Ge3Te4S2 (Fdd2), (011) surface / r2SCAN / γ_surf 0.19 J/m^2
tetragonal Pd₅GeSb (P4/mmm, no. 123), (112) surface / r²SCAN+rVV10 / γ_surf 1.47 J/m^2
Ca2Mg2Cu3Zn12 (R-3m), (01-15) surface / r2SCAN / γ_surf 1.08 J/m^2
spinel MnCr₂S₄ (Fd3̄m, no. 227), (310) surface / r2SCAN (remark: may be polar) / γ_surf 0.93 J/m^2
tetragonal CuHgCdInS₄ (I4̄, no. 82), (103) surface / r²SCAN+rVV10 / γ_surf 0.67 J/m^2
orthorhombic PbMo₃Te₃ (Imma, no. 74), (103) surface / r²SCAN+rVV10 / γ_surf 0.28 J/m^2
tetragonal Fe₃Rh (I4/mmm, no. 139), (102) surface / r2SCAN / γ_surf 2.50 J/m^2
ZnInGaGeAs4 (I-4), (110) surface / r2SCAN / γ_surf 0.67 J/m^2
orthorhombic HfVMo (Imma, no. 74), (211) surface / r2SCAN / γ_surf 2.61 J/m^2
orthorhombic LuAu₂ScS₄ (Pmc2₁, no. 26), (100) surface / r2SCAN / γ_surf 0.64 J/m^2
MnTiO4 (Cmmm), (110) surface / r²SCAN+U / γ_surf 1.26 J/m^2
orthorhombic IrTeSe (Pnma, no. 62), (201) surface / r²SCAN+rVV10 (remark: may be polar) / γ_surf 0.90 J/m^2